Calculated properties

| formula | system | theory | remark | bare-surface work function Φ<sub>0</sub> [eV] |
|---|---|---|---|---|
| (110) face of bare tantalum | ordered monolayer of the carboxylic acid C7H6O2 (R-COOH → RCOO* + ½ H2, R = phenyl), 5.21 molecules per nm², 2 per cell | optB88-vdW on rev-vdW-DF2 geometries | not checked against measurements; noisy by about 0.05 eV | 4.99 |